{"compound": "WPb2", "space_group": "P6222", "system": "(0001) surface, 12.7 Å film", "method": "DFT (LDA)", "work function [eV]": 4.25}
{"compound": "AsI3 (arsenic triiodide)", "system": "ultrathin sheet", "method": "hybrid DFT (HSE06)", "ionization potential [eV]": 6.61}